{"compound": "cuprite (Cu₂O)", "system": "Zn–H complex (Zn_Cu–Hᵢ), q = 0, point group C1, approximately Cs", "method": "DFT (r2SCAN)", "remark": "the structure may be metastable in r2SCAN", "bond length r(H–Zn) in the defect centre [Å]": 1.610, "total spin magnetic moment [μ_B]": 0}